First-principles data

insertion Ti(CH3)Cl3(g) + SiF2(g) → Ti(SiF2CH3)Cl3(g) by transition-state theory with Eckart tunneling on ωB97M-V//ωB97X-D3(BJ) (remark: this method missed its lab check on rates; may be far slower at low pressure) → log10 of the rate constant in cm³ molecule⁻¹ s⁻¹ (100 °C, high-pressure limit) -15.9, log10 of the rate constant in cm³ molecule⁻¹ s⁻¹ (200 °C, high-pressure limit) -15.5, log10 of the rate constant in cm³ molecule⁻¹ s⁻¹ (300 °C, high-pressure limit) -15.3, log10 of the rate constant in cm³ molecule⁻¹ s⁻¹ (400 °C, high-pressure limit) -15.2
the reactant complex of the gas-phase protolysis Nb(CH3O)5 + HCOOH → Nb(CH3O)4(HCOO) + CH3OH, singlet by ωB97X-D3(BJ) → H-O distance (bond that the reaction forms) 1.63 Å, H-O Mayer bond order (bond that the reaction forms) 0.10
theta-Al2O3 (C2/m), Hf on Al's site next to a vacancy of O, charge 0, spin 1/2, on the Al site with 6 O at a mean 1.93 Å and the O site with 3 Al at a mean 1.79 Å, about Cs symmetry, nucleus: O with 3 Al at 1.74 to 1.87 Å, 3.34 Å from the atom with the most spin, mean of 2 alike by PBEsol on HSE06 geometries → isotropic ¹⁷O hyperfine coupling a -37.6 MHz, axial ¹⁷O hyperfine coupling b (A∥ = a + 2b) -4.07 MHz, quadrupole coupling eQVzz/h of ¹⁷O 3.74 MHz, net spin on the atom (in its Voronoi cell) 0.035 electrons
reactant complex of the gas-phase protolysis Pt(CH3O)(MeCp)(CH3)2 + CH3OH → Pt(CH3O)2(MeCp)(CH3) + CH4, singlet by PW6B95-D3(BJ)//ωB97X-D3(BJ) (remark: not checked against measurements) → enthalpy at 298 K relative to the separated reactants -43.3 kJ/mol